Calculated properties

crystal  symmetry  functional  result
ordered Mg$_{0.8}$Zn$_{0.2}$In  P4/mmm, no. 123  DFT-r2SCAN  V/N 22.1 Å^3/atom
In$_{5}$P$_{3}$S$_{3}$  Pmm2, no. 25  DFT-r2SCAN  average electron effective mass 0.15 mₑ